Simulation summary

When an O vacancy holding one H (charge -1; with two electrons trapped on metals) in amorphous InGaZnO4 (cooled at 270 K/ps) is calculated with r2SCAN (remark: not checked against measurements; a learned potential made the glass; without the cell's charged background, about 0.2 eV higher per unit of positive charge; with the core hole its sign may differ; most sites may ionize in a larger cell; some sites aren't minima in HSE06; most sites include a lasting rearrangement of the glass; most sites are probably less stable than at charge +1), the initial-state O 1s core-level shift (CLS) in binding energy versus the same atoms in the pristine host, averaged first over O within a 4 Å radius of the defect and then over 22 defect sites is -0.05 eV, the lowest of 22 per-site averages of the initial-state O 1s XPS binding energy shift for oxygen within 4 Å of the defect, with respect to the same atoms in its absence is -0.25 eV and the initial-state O 1s binding energy shift (averaged over O atoms within 4 Å of the defect, relative to the same atoms in the defect-free structure, maximum of 22 sites) is 0.21 eV.